{"compound": "(010) IrGaAl4 surface", "space_group": "I41/amd", "system": "10.5 Å film", "method": "vdW-DF-cx", "density of states within about 0.2 eV of the Fermi energy [states/eV per atom]": 0.383}
{"compound": "ZnAl2Se4", "space_group": "I-42m", "system": "tin substitutional on aluminum (SnAl), 1 in 10", "method": "r²SCAN", "substitution energy E_sub [eV]": 2.4}
{"compound": "Co", "space_group": "R-3m", "system": "(0001) surface, 14.7 Å film", "method": "r²SCAN+rVV10", "remark": "doubtful: it includes the strain energy of another functional's geometry", "γ_surf [J/m2]": 2.6, "measured": "Co (phase not stated): mean surface energy 1.95 J/m² (at melting point)"}
{"compound": "(110) CaLa5 surface", "space_group": "P4/mmm", "system": "10.3 Å film", "method": "HSE06", "computed VBM–CBM gap [eV]": 0.0}
{"compound": "Sn4S3Se4Te", "space_group": "R3m", "system": "neutral vacancy on the sulfur sublattice (VS), 24-atom cell", "method": "r²SCAN", "average outward relaxation of the first-neighbor shell around the defect [angstrom]": 0.110, "displacement d_max of the most displaced host atom [angstrom]": 0.539}
{"compound": "Ta8CrMo11C8N12", "space_group": "P3m1", "method": "GGA-PBEsol", "density of states within about 0.4 eV of the Fermi energy [states/eV per atom]": 0.246}
{"compound": "FrAu3Se2", "space_group": "P-3m1", "system": "I substituting for Se, 1 in 12", "method": "r²SCAN", "substitution energy E_sub [eV]": 1.2}
{"compound": "(10-10) Hf3Pd2In3 surface", "space_group": "P-62m", "system": "6.4 Å film", "method": "GGA-PBEsol", "vacuum work function [eV]": 4.1}
{"compound": "(100) Fr2AgAuCl6 surface", "space_group": "I4/mmm", "system": "10.9 Å film", "method": "GGA-PBEsol", "ionization potential [eV]": 6.2}
{"compound": "(100) PtNi8 surface", "space_group": "I4/mmm", "system": "7.5 Å film", "method": "r²SCAN", "net spin moment [Bohr magnetons per atom]": 0.7}
{"compound": "PdMnNi3", "space_group": "Imm2", "method": "r²SCAN", "density of states within about 0.4 eV of the Fermi energy [states/eV per atom]": 0.750, "spin polarization ratio near the Fermi energy [%]": -54.84, "largest local spin magnetic moment μ_spin [Bohr magnetons]": 3.748}
{"compound": "Cs3KAg2Sb2", "space_group": "Pm", "system": "neutral antimony antisite on the silver site (SbAg), 32-atom cell, from the pure elements", "method": "LDA", "remark": "doubtful: it includes the strain energy of another functional's geometry", "E_f [eV]": -0.1}
{"compound": "MnPt4Pd3", "space_group": "I4/mmm", "system": "neutral vacancy on the manganese sublattice (VMn), 32-atom cell", "method": "GGA-PBEsol", "density of states within about 0.4 eV of the Fermi energy [states/eV per atom]": 1.225, "spin polarization ratio near the Fermi energy [%]": 14.70, "net spin magnetization integrated over the cell [Bohr magnetons]": 12.3, "largest local spin magnetic moment μ_spin [Bohr magnetons]": 3.671}
{"compound": "Ni5Ga2Si", "space_group": "I4/mmm", "method": "GGA-PBEsol", "remark": "doubtful: the average over energy may be far from the value at the Fermi level itself, and can even change the other way", "density of states within about 0.4 eV of the Fermi energy [states/eV per atom]": 0.589}
{"compound": "LaAl2Ge2", "system": "(11-20) surface slab, about 8 Å thick, with Y for the outermost La", "method": "HSE06", "vacuum work function [eV]": 3.8}
{"compound": "GeSi5", "space_group": "P2", "system": "carbon substitutional on germanium (CGe), 1 in 8", "method": "r²SCAN", "substitution energy E_sub [eV]": 1.2}